Q: What does MACE-MPA-0 (machine-learned potential) give for a neutral Si-site vacancy (V_{Si}) in inverse Heusler Mn2RuSi (space group F-43m) (32 atoms per supercell, pure elements as reference)?
A: The defect formation enthalpy ΔHf is 3.15 eV.

Task: estimate the PET-OMAD-S (machine-learned potential) result for Bi substituting for Se (site 2 of 3) in Nb2W2S5Se3 (space group P3m1) (1 in 9) (remark: doubtful: it includes the strain energy of another functional's geometry).
Answer: energy of substitution 1.44 eV

Q: What does DFT-PBEsol give for the (100) face of ZrVP (space group Pnma) (9.8-Å-thick slab)?
A: The work function is 4.65 eV.

Q: What does DFT-HSE06 give for the (11-20) surface of Al2AsBi (space group R3m) (4.2 Å film)?
A: The calculated lowest direct band-gap energy E_dir is 2.308 eV.

Task: estimate the HSEsol result for a neutral O vacancy (6-fold site) in LiBa3Ru2O9 (space group P63/mmc) (30-atom cell) (remark: not the ground state).
Answer: total magnetic moment per cell 10 Bohr magnetons and maximum atom-resolved spin moment 1.517 Bohr magnetons

Q: What does DFT-PBEsol give for the (010) face of Ag2CuSn (space group P2_1/m) (6.8-Å-thick slab)?
A: The work function is 4.51 eV.

Q: What does DFT-PBEsol give for a neutral N-site vacancy (V_{N}) in ordered Sc0.5In0.5N (space group R-3m) (supercell of 28 atoms)?
A: The average outward relaxation of the first-neighbor shell around the defect is 0.023 angstrom and the maximum host-atom displacement Δr_max is 0.124 angstrom.

Task: estimate the DFT (LDA) result for the (110) face of fluorite cadmium fluoride (space group Fm-3m) (9.5-Å-thick slab) (remark: doubtful: it includes the strain energy of another functional's geometry).
Answer: E_surf 0.81 J m⁻²

Task: estimate the DFT-r2SCAN result for the (10-10) surface of 1T-LiTiS2 (space group P-3m1) (11.7 Å film).
Answer: work function 4.56 eV

Q: What does DFT-PBEsol give for Zr substituting for Sn in SnOS (space group P213) (1 in 8)?
A: The lattice constant a is 5.726 angstrom, the average distance from the dopant site to its 3 nearest neighbors is 2.070 angstrom and the lattice volume change on a per-atom basis is -0.098 %.

Q: What does mBJ give for N at the O position (N_{O}) (site 2 of 3) in tantala (space group Cmmm) (doped with 5% nitrogen)?
A: The calculated ε(lowest unoccupied) − ε(highest occupied) is 2.657 eV.

Task: estimate the PBE+D3(BJ) result for a neutral Al vacancy (site 1 of 4) in Al4Te2SeS (space group P3m1) (32-atom cell, from the pure elements).
Answer: defect formation enthalpy ΔHf 1.41 eV

Q: What does DFT-r2SCAN give for the (100) face of MnP-type palladium monosilicide (8.3-Å-thick slab)?
A: The E_surf is 1.65 J m⁻².

Q: What does DFT-PBEsol give for the (11-20) face of rhombohedral antimony (17.3-Å-thick slab)?
A: The mean NN distance is 2.856 angstrom, the vertical distance between the film's topmost and bottommost nuclei is 14.73 angstrom and the minimum nearest-neighbour distance is 2.800 angstrom.

Task: estimate the GFN1-xTB (tight binding) result for neutral Ge on the Si site (Ge_{Si}) (site 2 of 4) in SnSi4C3Ge2 (space group Cm) (supercell of 30 atoms).
Answer: D(E) averaged from about 0.4 eV below to about 0.4 eV above EF 0.125 states/eV per atom

Q: What does DFT (LDA) give for neutral Se on the Sn site (Se_{Sn}) in PbSnSSe (space group R3m) (28 atoms per supercell, pure elements as reference) (remark: doubtful: it includes the strain energy of another functional's geometry)?
A: The defect formation enthalpy ΔHf is 1.78 eV.

Q: What does PBE+D3(BJ) give for a free-standing 2D crystal of ordered Hf0.5Zr0.5S2 (space group C2/m) (N = 2 layers)?
A: The electron affinity χ is 5.31 eV.

Q: What does HSE06@PBE give for the (010) face of Cd2ZnS2Se (space group Imm2) (18.2-Å-thick slab)?
A: The calculated energy band gap is 2.25 eV.

Q: What does PET-OMat-S+D3(BJ) (machine-learned potential) give for the (100) face of ordered Ga0.5Al0.5P (space group P-4m2) (13.4-Å-thick slab)?
A: The E_surf is 1.10 J m⁻².

Q: What does DFT (LDA) give for TiTaRu2 (space group P4/mmm) (remark: doubtful: it includes the strain energy of another functional's geometry)?
A: The formation enthalpy is -0.51 eV per atom.

Task: estimate the DFT-r2SCAN result for a (010)-oriented film of WMo2 (~9 Å slab cut parallel to {110} of the cubic parent structure, with Re occupying the outermost Mo sites).
Answer: D(E) averaged from about 0.2 eV below to about 0.2 eV above EF 0.837 states/eV per atom

Q: What does DFT-PBEsol give for the (010) face of Ti2SnGeO8 (space group Immm) (9.8-Å-thick slab)?
A: The E_surf is 1.12 J m⁻².

Task: estimate the DFT-r2SCAN result for neutral Ti on the P site (Ti_{P}) in TiAgZn3P4 (space group P-43m) (supercell of 36 atoms).
Answer: D(E) averaged from about 0.4 eV below to about 0.4 eV above EF 0.154 states/eV per atom

Task: estimate the rev-vdW-DF2 result for a sheet of Hf3S4Se2 (space group C2/m) (2 layers) (remark: doubtful).
Answer: electron effective mass m* 0.42 m_e

Q: What does DFT-PBEsol give for Ge at the Sb position (Ge_{Sb}) in In3P2Sb (space group P3m1) (+2% biaxial strain in the (0001) plane (cubic {111}), 1 in 4 substituted)?
A: The lattice constant a is 4.378 angstrom, the unit cell dimension c is 10.45 angstrom, the average distance from the dopant site to its 4 nearest neighbors is 2.625 angstrom and the lattice volume change on a per-atom basis is -0.327 %.

Q: What does SevenNet-0+D3(BJ) (machine-learned potential) give for Ga3AlAs2Sb2 (space group P3m1)?
A: The lowest ω_opt(Γ) (< 0 if imaginary) is 31.32 1/cm.

Task: estimate the DFT-r2SCAN result for the (11-20) face of MgZnSSe (space group P3m1) (8.1-Å-thick slab) (remark: doubtful: it includes the strain energy of another functional's geometry).
Answer: E_surf 0.50 J m⁻²

Task: estimate the DFT-PBE result for a (0001)-oriented film of FeCo2 (~12 Å slab cut parallel to {111} of the cubic parent structure, with Pd occupying the outermost Co sites).
Answer: maximum atom-resolved spin moment 2.722 Bohr magnetons

Task: estimate the DFT-PBE result for a neutral interstitial N atom (N_{i}) in antifluorite diberyllium boride (supercell of 48 atoms).
Answer: D(E) averaged from about 0.4 eV below to about 0.4 eV above EF 0.223 states/eV per atom

Q: What does DFT-PBEsol give for the (0001) face of t-tellurium (6.0-Å-thick slab)?
A: The E_surf is 0.24 J m⁻².

Task: estimate the optB88-vdW result for Pt2Au (space group C2/c) (remark: doubtful: it includes the strain energy of another functional's geometry).
Answer: formation enthalpy 0.08 eV per atom

Q: What does DFT (LDA) give for a (100)-oriented film of Y2AlSnGe2 (about 10 Å thick, orientation given in the ordered crystal's axes, with lanthanum in place of the outermost yttrium)?
A: The calculated energy band gap is 0.00 eV.